{"formula": "chalcopyrite TlCuTe2(001)", "xc": "DFT (r2SCAN)", "remark": "on the Te side of (001), next to Te", "dissociative chemisorption energy of H2 with fragments on neighbouring sites at the r²SCAN level [eV]": 0.22}
{"formula": "Ti3Cu3O(111)", "sg": "Fd-3m", "xc": "DFT (r2SCAN)", "remark": "on the Ti side of (111), next to Cu and Ti", "dissociative chemisorption energy of H2 with fragments on neighbouring sites at the r²SCAN level [eV]": -1.59}
{"formula": "Zr2AlGe(012)", "sg": "P21/m", "xc": "DFT (r2SCAN)", "remark": "on (012), next to Al and Zr", "dissociative chemisorption energy of H2 with fragments on neighbouring sites at the r²SCAN level [eV]": -1.67}
{"formula": "NaAuGe(011)", "sg": "Imm2", "xc": "DFT (r2SCAN)", "remark": "on the NaAu side of (011), next to Au and Na", "dissociative chemisorption energy of H2 with fragments on neighbouring sites at the r²SCAN level [eV]": 0.34}
{"formula": "Sc4ZrO(31-2)", "sg": "C2/m", "xc": "DFT (r2SCAN)", "remark": "on (31−2), next to Sc and Zr", "dissociative chemisorption energy of H2 with fragments on neighbouring sites at the r²SCAN level [eV]": -1.99}
{"formula": "TaFeGe(101)", "sg": "Pnma", "xc": "DFT (r2SCAN)", "remark": "on (101), next to Fe and Ta", "dissociative chemisorption energy of H2 with fragments on neighbouring sites at the r²SCAN level [eV]": -1.38}
{"formula": "ordered Sc1.5In0.5N(0001)", "sg": "P63/mmc", "xc": "DFT (r2SCAN)", "remark": "on the Sc side of (0001), next to Sc", "dissociative chemisorption energy of H2 with fragments on neighbouring sites at the r²SCAN level [eV]": -2.41}